Computed values

Task: estimate the r2SCAN+rVV10 result for AlAgP2Se6 [C2].
Answer: C44 7.0 GPa, C55 7.2 GPa, C66 30.9 GPa, C15 0.7 GPa, C25 -1.1 GPa and C35 -0.2 GPa

Q: What does r2SCAN+rVV10 give for In2ZnSeS3 [P1]?
A: The C44 is 29.8 GPa, the C55 is 29.6 GPa, the C66 is 34.5 GPa, the C14 is 0.3 GPa, the C15 is -2.4 GPa and the C16 is 3.2 GPa.

Task: estimate the r2SCAN+U result for W3Ba2O10 [C2/m].
Answer: C44 63.2 GPa, C55 56.2 GPa, C66 78.3 GPa, C15 8.7 GPa, C25 1.4 GPa and C35 14.4 GPa

Task: estimate the r²SCAN result for Ga2Eu3P4 [C2/c].
Answer: C11 108 GPa, C12 27.4 GPa, C13 36.7 GPa, C22 133 GPa, C23 29.1 GPa and C33 89.9 GPa